Calculated properties

Compound & Symmetry & Method & Length of lattice vector a [Å] & Lattice constant c [Å] \\
\hline
ReIn$_{13}$Se$_{14}$ & R3, rhombohedral & r2SCAN+rVV10 & 10.59 & 25.17 \\